First-principles data

| Formula | Space group | Case | Theory | Remark | Result |
|---|---|---|---|---|---|
| 4H-silicon carbide | - | Ti-for-C substitution, 4H, hexagonal C site, q=+1, 1 unpaired e⁻, Ti in a vacancy–interstitial-like position, 1·10²⁰ defects per cm³, free-carrier scattering neglected | HSE06 (partly with r²SCAN force constants) + T-matrix and Boltzmann transport | the same calculation in r2SCAN missed its lab check on dopants that give free carriers; the defect's scattering is probably a little low; leaves out scattering by the defect's spin or reorientation; from a small supercell, whose images affect the defect strongly | κ_L (⊥ c, 300 K) 177 W m-1 K-1; lattice contribution to the thermal conductivity in the c direction at room temperature 160 W m-1 K-1 |
| alpha-gallium(III) oxide | #167 | As-for-O substitution, charge state +5, off-site As (interstitial–vacancy-like), free-carrier scattering neglected, defect concentration 1×10²⁰ cm⁻³, directionally averaged | HSE06 (partly with r²SCAN force constants) + T-matrix and Boltzmann transport | the same calculation in r2SCAN missed its lab check on dopants that give free carriers; the defect's scattering is probably a little low; rough, as a distortion around the defect is nearly unstable | lattice thermal conductivity at room temperature with a boundary scattering length of 20 nm 4.12 W m-1 K-1; lattice thermal conductivity at room temperature with a boundary scattering length of 100 nm 5.23 W m-1 K-1; lattice thermal conductivity at room temperature with a boundary scattering length of 1000 nm 6.58 W m-1 K-1 |
| baddeleyite (zirconium dioxide) | - | C-for-O substitution, threefold-coordinated O site, -2 charge state, free-carrier scattering neglected, defect concentration 1×10²⁰ cm⁻³, lattice parameters a < b < c | PBEsol (partly with r²SCAN force constants) + T-matrix and Boltzmann transport | the same calculation in r2SCAN missed its lab check on dopants that give free carriers; the defect's scattering is probably a little low; the host's anharmonic force constants fit less well than usual | lattice thermal conductivity along the a axis at room temperature 9.14 W m-1 K-1; lattice thermal conductivity along the b axis at room temperature 10.9 W m-1 K-1; κ_lat normal to the ab plane at room temperature 8.11 W m-1 K-1 |
| rutile germania | #136 | Mg at an interstitial site, defects of charge +2 at 1 × 10²⁰ cm⁻³, no scattering by free electrons or holes | PBEsol (partly with r²SCAN force constants) + T-matrix and Boltzmann transport | the same calculation in r2SCAN missed its lab check on dopants that give free carriers; the defect's scattering is probably a little low | κ_L (⊥ c, 300 K) 22.7 W m-1 K-1; lattice contribution to the thermal conductivity in the c direction at room temperature 43.2 W m-1 K-1 |
| silicon | - | Pd at an interstitial site, charge state 0, 1×10²⁰ defects per cm³ | HSE06 (partly with r²SCAN force constants) + T-matrix and Boltzmann transport | the same calculation in r2SCAN missed its lab check; rough, as an atom is too loosely held to be harmonic | κ_lat at room temperature with defect-induced IFC changes alone (defect mass set to zero) 83.1 W m-1 K-1 |
| wurtzite GaN | P63mc | Bi on Ga's site, charge +2, no free-carrier scattering, 1e20 defects/cm³, averaged over directions | HSE06 (partly with r²SCAN force constants) + T-matrix and Boltzmann transport | the same calculation in r2SCAN missed its lab check on dopants that give free carriers; the defect's scattering is probably a little low; from a small supercell, whose images affect the defect strongly | lattice thermal conductivity at room temperature with a boundary scattering length of 20 nm 15.7 W m-1 K-1; lattice thermal conductivity at room temperature with a boundary scattering length of 100 nm 31.7 W m-1 K-1; lattice thermal conductivity at room temperature with a boundary scattering length of 1000 nm 52.8 W m-1 K-1 |
| bixbyite indium(III) oxide | - | Fe-for-In substitution, In site of S6 symmetry, q = +1, 4 unpaired e⁻, no free-carrier scattering, n_d = 1×10²⁰ cm⁻³ | HSE06 (partly with r²SCAN force constants) + T-matrix and Boltzmann transport | the same calculation in r2SCAN missed its lab check on dopants that give free carriers; the defect's scattering is probably a little low; leaves out scattering by the defect's spin or reorientation; the change in the bonds probably reaches beyond the atoms calculated | lattice thermal conductivity at room temperature with a boundary scattering length of 20 nm 3.50 W m-1 K-1; lattice thermal conductivity at room temperature with a boundary scattering length of 100 nm 5.69 W m-1 K-1; lattice thermal conductivity at room temperature with a boundary scattering length of 1000 nm 9.39 W m-1 K-1 |
| cubic boron nitride | - | Si at an interstitial site, defects of charge +2 at 1 × 10²⁰ cm⁻³, no scattering by free electrons or holes | HSE06 (partly with r²SCAN force constants) + T-matrix and Boltzmann transport | the same calculation in r2SCAN missed its lab check on dopants that give free carriers; the defect's scattering is probably a little low; from a small supercell, whose images affect the defect strongly | κ_lat at room temperature with defect-induced IFC changes alone (defect mass set to zero) 260 W m-1 K-1 |
| zinc selenide | - | Sb-for-Zn substitution, defects of charge +1 at 1 × 10²⁰ cm⁻³, no scattering by free electrons or holes | PBEsol (partly with r²SCAN force constants) + T-matrix and Boltzmann transport | the same calculation in r2SCAN missed its lab check on dopants that give free carriers; from a small supercell, whose images affect the defect strongly | lattice thermal conductivity κ_L at room temperature in the mass-only approximation for defect scattering 16.1 W m-1 K-1 |
| aluminum nitride | - | C-for-N substitution, charge state +5, off-site C (interstitial–vacancy-like), free-carrier scattering neglected, defect concentration 1×10²⁰ cm⁻³, directionally averaged | PBEsol (partly with r²SCAN force constants) + T-matrix and Boltzmann transport | the same calculation in r2SCAN missed its lab check on dopants that give free carriers; the defect's scattering is probably a little low | lattice thermal conductivity at room temperature with a boundary scattering length of 20 nm 19.5 W m-1 K-1; lattice thermal conductivity at room temperature with a boundary scattering length of 100 nm 32.1 W m-1 K-1; lattice thermal conductivity at room temperature with a boundary scattering length of 1000 nm 49.5 W m-1 K-1 |